We ran r2SCAN meta-GGA on rhombohedral zinc silicon nitride in R3m (at 9 GPa) and found that its volume is 10 Å³ per atom.

We ran DFT-LDA on MgCd4Se5 in R3m (-2.4% biaxial strain in the (0001) plane) and found that its volume is 27 Å³ per atom.